Task: estimate the DD-PBE0 on HSE06 geometries result for Rh_Si in zinc-blende silicon carbide (3C polytype, charge 0, spin 1/2, about C3v symmetry, nucleus: Si with 4 C at 1.86 to 1.89 Å, 3.12 Å from the atom with the most spin, mean of 3 alike) (remark: the isotropic part lacks core polarization).
Answer: Si-29 contact hyperfine constant -11.7 MHz and silicon-29 dipolar hyperfine coupling constant (A∥ − A_iso)/2 -1.16 MHz

Task: estimate the HSE result for the Mn_i–Au_Si pair in Si (silicon) (charge 0, spin 2, about Cs symmetry, nucleus: Si with 3 Si at 2.33 to 2.38 Å, 1 Au at 2.44 Å and 1 Mn at 2.77 Å, 2.77 Å from the atom with the most spin) (remark: sensitive to the k-mesh; the isotropic part lacks core polarization).
Answer: Si-29 contact hyperfine constant -11.3 MHz and silicon-29 dipolar hyperfine coupling constant (A∥ − A_iso)/2 -1.82 MHz

Q: What does r2SCAN on HSE06 geometries give for the O_N–Hf_Si pair in beta-silicon nitride (charge 0, spin 1/2, on the N site with 3 Si at a mean 1.73 Å, about Cs symmetry, nucleus: Si with 1 O at 1.70 Å and 3 N at 1.70 to 1.71 Å, 3.29 Å from the atom with the most spin) (remark: this charge is never the stable one; the isotropic part lacks core polarization)?
A: The Si-29 contact hyperfine constant is -9.97 MHz and the silicon-29 dipolar hyperfine coupling constant (A∥ − A_iso)/2 is -0.89 MHz.